DFT results

tetragonal (P42/nmc) HfO2 with Ce on 6.25% of the cation sites, clamped to the polar phase's (111) plane at -1% biaxial strain, in its own lowest orientation, one quasi-random Hf30Ce2O64 cell / HSE06 on r2SCAN+rVV10 geometries (remark: not checked against measurements; the tetragonal cell is distorted, and is tetragonal only on average) / HOMO energy relative to the polar Pca2_1 film, anion-aligned -0.19 eV / lowest unoccupied level relative to that of the polar Pca21 film, aligned at the anions -0.03 eV
monoclinic indium gallium zinc oxide in #10, substitutional vanadium on the Ga site, with its cations ordered, in its lowest form at each charge / r²SCAN (remark: one charge would lose its carrier to a band; not checked against measurements) / trap level E_t − E_v (+1/0) 1.92 eV / d(E_T − E_V)/dp, +1/0 level -8 meV/GPa / pressure dependence of the (+1/0) level depth below E_C, d(E_C − E_T)/dP 27 meV/GPa